According to hybrid DFT (HSE06), SnPb2MgTe2S2 (P2/m, monoclinic) (remark: doubtful: the cell and its end members may not have kept one structure) has a mixing enthalpy with respect to P2/m MgPb2SnTe4 and P2/m MgPb2SnS4 of 87.91 meV/atom.